Computed values

Formula, Symmetry, System, Theory, Remark, Result
Au2InAlS2Se2, C2, "under biaxial strain of -3% in the (010) plane, other dimensions fixed", DFT-PBEsol, -, E_strained − E_unstrained 14.46 meV per atom; mean in-plane normal stress in the tension-positive convention -3.435 GPa
InS, Pnnm, ε_biax = -1% in the (100) plane, DFT-r2SCAN, -, E_strained − E_unstrained 0.977 meV per atom; mean in-plane normal stress in the tension-positive convention -0.627 GPa
NbP2, C2/m, "uniaxial strain ∥ [010]: +3.6%, transverse dimensions constant", r2SCAN+rVV10, -, "E_strained − E_unstrained 16.75 meV per atom; uniaxial stress (+ tensile, − compressive) 8.815 GPa"
1T-TiS2, -, shear strain of +1.12% between the [11-20] and [1-100] directions, SCAN+rVV10, -, E_strained − E_unstrained 0.539 meV per atom; shear stress 0.794 GPa
Sc2NiAs, Amm2, ε_biax = -1% in the (001) plane, PET-OMat-S (machine-learned potential), -, E_strained − E_unstrained 2.337 meV per atom; mean in-plane normal stress in the tension-positive convention -2.081 GPa
NiAu2CuSn2, Immm, uniaxial [001] strain of +1.5%, PET-OMat-S (machine-learned potential), -, "E_strained − E_unstrained 1.241 meV per atom; uniaxial stress (+ tensile, − compressive) 1.457 GPa"
Be4CdTe5, I-4m2, "uniaxial strain ∥ [001]: +1.6%, transverse dimensions constant", DFT-r2SCAN, -, "E_strained − E_unstrained 1.823 meV per atom; uniaxial stress (+ tensile, − compressive) 1.452 GPa"
Ba3CaTe4, Cmmm, +1% biaxial strain in the (001) plane, mBEEF, -, E_strained − E_unstrained 1.358 meV per atom; mean in-plane normal stress in the tension-positive convention 0.569 GPa
Al4NAs3, Amm2, +1% biaxial strain in the (010) plane, PET-OMAD-S (machine-learned potential), -, E_strained − E_unstrained 1.761 meV per atom; mean in-plane normal stress in the tension-positive convention 1.488 GPa
SrBi2O4, C2/m, +1% uniaxial strain along [001], rVV10, -, "E_strained − E_unstrained 0.163 meV per atom; uniaxial stress (+ tensile, − compressive) 0.279 GPa"
CdHg2ZnS4, Cm, uniaxial [100] strain of -1.5%, Stillinger-Weber (force field), -, "E_strained − E_unstrained 1.302 meV per atom; uniaxial stress (+ tensile, − compressive) -1.154 GPa"
ZrGeO4, Cmmm, "under biaxial strain of -2.25% in the (010) plane, other dimensions fixed", rigid-ion Morse (force field), -, E_strained − E_unstrained 29.26 meV per atom; mean in-plane normal stress in the tension-positive convention -20.05 GPa
Na2PtSe2, Cmc2_1, "uniaxial strain ∥ [010]: +2.4%, transverse dimensions constant", DFT (LDA), -, "E_strained − E_unstrained 2.050 meV per atom; uniaxial stress (+ tensile, − compressive) 1.233 GPa"
zinc-blende AlP, F-43m, +1% uniaxial strain along [110], DFT-r2SCAN, -, "E_strained − E_unstrained 0.862 meV per atom; uniaxial stress (+ tensile, − compressive) 1.352 GPa"
Sc4Co, I4/m, "under biaxial strain of +1% in the (100) plane, other dimensions fixed", MACE-MPA-0 (machine-learned potential), -, E_strained − E_unstrained 1.647 meV per atom; mean in-plane normal stress in the tension-positive convention 1.236 GPa
AlN, F-43m, +1% biaxial strain in the (001) plane, DFT (LDA), -, E_strained − E_unstrained 1.757 meV per atom; mean in-plane normal stress in the tension-positive convention 2.729 GPa
B3PAsSb, P3m1, +1.6% uniaxial strain along [0001], MACE-MPA-0 (machine-learned potential), -, "E_strained − E_unstrained 2.591 meV per atom; uniaxial stress (+ tensile, − compressive) 3.494 GPa"
Al2BP2As, P3m1, ε_biax = -0.5% in the (0001) plane, DFT-r2SCAN, -, E_strained − E_unstrained 0.627 meV per atom; mean in-plane normal stress in the tension-positive convention -1.064 GPa
moganite (SiO2), C2/c, +3% biaxial strain in the (100) plane, TM, -, E_strained − E_unstrained 3.428 meV per atom; mean in-plane normal stress in the tension-positive convention 1.795 GPa
NaLiIn2Te4, I-4, shear strain of +3% between the [001] and [100] directions, DFT-r2SCAN, -, E_strained − E_unstrained 1.308 meV per atom; shear stress 0.387 GPa
CaSn2Se3, Immm, +0.75% shear strain between [001] and [010], PET-OMat-S+D3(BJ) (machine-learned potential), -, E_strained − E_unstrained 0.060 meV per atom; shear stress 0.104 GPa
SnSb2Te4, R-3m, ε_biax = +1.2% in the (0001) plane, BEEF-vdW, -, E_strained − E_unstrained 1.862 meV per atom; mean in-plane normal stress in the tension-positive convention 0.704 GPa
SrRu2O6, P-31m, ε_biax = +0.8% in the (10-10) plane, r2SCAN+rVV10, -, E_strained − E_unstrained 0.589 meV per atom; mean in-plane normal stress in the tension-positive convention 0.930 GPa
LaNiO2, P4/mmm, ε_biax = -0.8% in the (001) plane, HSEsol, doubtful, E_strained − E_unstrained 1.631 meV per atom; mean in-plane normal stress in the tension-positive convention -2.841 GPa